Q: What does r2SCAN+rVV10 shifted to the HSE06 gap give for orthorhombic Tl$_2$Pa$_2$Se$_5$ (Cmce, No. 64)?
A: The refractive index for 589 nm light polarised parallel to the a-axis is 3.14, the refractive index along the b axis at 589 nm is 3.12 and the refractive index n$_c$ at 589 nm is 3.09.

Task: estimate the r2SCAN+U result for cubic quadruple perovskite CaMn$_7$O$_{12}$.
Answer: Drude plasma energy ħΩ_p 2.83 eV, root-mean-square Fermi velocity 5.06 ×10⁵ m/s, resistivity–mean free path product (ρλ) 31.3 ×10⁻¹⁶ Ω m² and degree of transport spin polarisation 100 %